Simulation summary

* FrTaCl6 (F-43m): HSEsol calculated least direct gap 4.10 eV, calculated band gap with spin-orbit coupling 4.04 eV, density 3.60 g/cm³, energy above competing phases -80 meV/atom